Simulation summary

cubic ZrC (Fm3̄m), vacancy-mediated Pt diffusion, on Zr's site, paired with a vacancy of Zr by RPBE on r2SCAN geometries (remark: the same calculation in r2SCAN missed its lab check; a lower path may be missing) → activation energy for diffusion with a frozen-in vacancy concentration 2.92 eV
NiAl (Pm-3m), Cd migration by the vacancy mechanism, on Ni's site, paired with a vacancy of Ni by r2SCAN (remark: this method missed its lab check; an upper bound) → activation energy for diffusion with a frozen-in vacancy concentration 2.67 eV
RuAl (Pm-3m), Mo migration by the vacancy mechanism, starting from Mo on Ru's site and a vacancy of Ru, whose lowest pair has Mo moved to Al's site by r2SCAN (remark: this method missed its lab check; an upper bound) → activation energy for diffusion with a frozen-in vacancy concentration 2.08 eV
cubic NbC (Fm3̄m), vacancy-mediated Zn diffusion, on Nb's site, paired with a vacancy of Nb by PBEsol on r2SCAN geometries (remark: the same calculation in r2SCAN missed its lab check; the ideal crystal is unstable in this method) → activation energy for diffusion with a frozen-in vacancy concentration 4.49 eV